| crystal | space group | functional | result |
|---|---|---|---|
| LiFe2Pd3Al6 | C2/m | r2SCAN | atomic volume 14 A^3/atom |
| Pd3InAs3 | Pc | r2SCAN+rVV10 | E_f -0.4 eV per atom |
| CaPtOF2 | P21/c | r2SCAN | E_f -2.7 eV per atom |
| RhTiS3 | P3 | r2SCAN+rVV10 | atomic volume 17 A^3/atom |
| Sr3La2As4 | R3 | r2SCAN | mass density 5.12 g/cm³; energy above the convex hull of competing phases 74 meV per atom; atomization energy per atom 4.25 eV per atom |
| Co4Ni3Pd | Amm2 | r2SCAN | atomic volume 11 A^3/atom |
| CuFeO(OH)2F | P1 | r2SCAN+U+rVV10 | mass density 4.59 g/cm³; energy above the convex hull of competing phases 28 meV per atom |
| Pd2O(SO4) | I41/a | r2SCAN+rVV10 | magnetic moment per atom 0.0 Bohr magnetons per atom |